Simulation summary

The tin–indium complex (Sn<sub>Si</sub>–In<sub>Si</sub>) in diamond cubic elemental silicon was studied in r²SCAN, where its lowest energy found relative to the nearest pair (charge -1, 3.85 Å apart) equals -0.07 eV, its lowest energy found relative to the nearest pair (charge -1, 4.52 Å apart) equals -0.16 eV and its lowest energy found relative to the nearest pair (charge -1, 5.45 Å apart) equals -0.13 eV.

Within r²SCAN, the strontium–calcium complex (Sr<sub>La</sub>–Ca<sub>La</sub>) in rhombohedral perovskite lanthanum aluminum oxide is found to have a lowest energy found relative to the nearest pair (charge -2, 5.36 Å apart) of -0.04 eV and a lowest energy found relative to the nearest pair (charge -2, 5.37 Å apart) of -0.04 eV.